DFT results

1. Ba-Pd-Sn compound BaPdSn (P213, #198), (110) facet, 10.0-Å-thick slab: r2SCAN theoretical VBM–CBM gap 0.00 eV
2. Y3O4Cl (Cmcm, #63): LDA theoretical maximum gap around the Fermi energy 4.056 eV, theoretical ε(lowest unoccupied) − ε(highest occupied) 4.056 eV
3. Rh (Fm-3m, #225), point defect V_{Rh} (q = 0), 27-atom supercell, referenced to the pure elements: r2SCAN ΔE_f 2.15 eV [measured: Rh (Fm-3m): vacancy formation energy = 1.9 eV (from non-linear high-temperature specific heat, modulation calorimetry)]
4. Ir-Ni-Zn compound IrNi5Zn6 (Cmmm, #65), (010) facet, 6.1-Å-thick slab: HSE12s (remark: doubtful: it includes the strain energy of another functional's geometry) surface energy 1.64 J m-2
5. Co-Pt-Ni compound Co4PtNi15 (P4/mmm, #123): r2SCAN formation energy from the elements -0.01 eV per atom
6. Rb3ScBr6 (R-3): DD-RSH-CAM theoretical maximum gap around the Fermi energy 7.060 eV, theoretical ε(lowest unoccupied) − ε(highest occupied) 7.060 eV
7. (11-20) ordered In0.25Ga0.75P0.75Sb0.25 surface (P3m1, #156), 8.1-Å-thick slab: HISS+SOC theoretical VBM–CBM gap 1.92 eV
8. Au-Ag-Zn compound Au2AgZn4 (R-3m, #166), (0001) facet, 13.8-Å-thick slab: r²SCAN+SOC (remark: doubtful: it includes the strain energy of another functional's geometry) surface energy 0.94 J m-2